Calculated properties

* RuCl₃ on CsCl-type RuSi(110) terminated by both Ru and Si: optB88-vdW//rev-vdW-DF2 (remark: the same calculation in rev-vdW-DF2 missed its lab check on binding energies) harmonic free energy of adsorption at 10 Pa and 200 °C -2.74 eV, harmonic free energy of adsorption at 10 Pa and 300 °C -2.43 eV, harmonic free energy of adsorption at 10 Pa and 400 °C -2.13 eV
* CH₂CHCHCH₂ adsorbed on Si-terminated t-MoSi₂(112): r²SCAN+rVV10//rev-vdW-DF2 (remark: the same calculation in rev-vdW-DF2 missed its lab check on binding energies) harmonic free energy of adsorption at 10 Pa and 200 °C -1.07 eV, harmonic free energy of adsorption at 10 Pa and 300 °C -0.78 eV, harmonic free energy of adsorption at 10 Pa and 400 °C -0.50 eV
* CH(CH₂CH₃)CH₂CH₂CH₂CH₂CH₂ ring adsorbed on Ru(0001): r²SCAN+rVV10//rev-vdW-DF2 (remark: the same calculation in rev-vdW-DF2 missed its lab check on binding energies) harmonic free energy of adsorption at 10 Pa and 200 °C 0.03 eV, harmonic free energy of adsorption at 10 Pa and 300 °C 0.29 eV, harmonic free energy of adsorption at 10 Pa and 400 °C 0.54 eV
* EtCpH adsorbed on Al/Ir-terminated IrAl(110), EtCpH: 1-ethylcyclopentadiene: optB88-vdW//rev-vdW-DF2 (remark: the same calculation in rev-vdW-DF2 missed its lab check on binding energies) harmonic free energy of adsorption at 10 Pa and 200 °C -0.41 eV, harmonic free energy of adsorption at 10 Pa and 300 °C -0.11 eV, harmonic free energy of adsorption at 10 Pa and 400 °C 0.19 eV